Computed values

Y11Nb3O24 (P1, #1) by r2SCAN => ΔE_f -3.68 eV per atom
ZnAlCrS4 (Imma), at 600 K by r2SCAN => percentage ratio of third-order to harmonic forces under classical thermal sampling 24, Γ_4ph as a percentage of Γ_total for heat-carrying phonons 9, tunnelling contribution as a percentage of thermal conductivity 5
CaV5O7 (P21/c, #14) by r²SCAN+U => spontaneous polarization 0.0 μC/cm²
NaLuCl4 (Pbcn), at 300 K by r²SCAN+rVV10 => median mean free path Λ of thermal energy carriers 13 nm, median group velocity of heat-carrying phonons 1.4 km s⁻¹, κ-weighted median phonon relaxation time 10 ps